Q: What does HSE06 give for Sn5GeN8 (R-3m) (remark: doubtful: it includes the strain energy of another functional's geometry)?
A: The excess enthalpy over a mechanical mixture of Fd$\bar{3}$m Ge$_3$N$_4$ and Fd$\bar{3}$m Sn$_3$N$_4$ is 39.21 meV per atom.

Task: estimate the LDA result for Sn$_2$GeN$_4$ (Imma, #74) (remark: doubtful: it includes the strain energy of another functional's geometry).
Answer: excess enthalpy over a mechanical mixture of Fd$\bar{3}$m Ge$_3$N$_4$ and Fd$\bar{3}$m Sn$_3$N$_4$ 48.85 meV per atom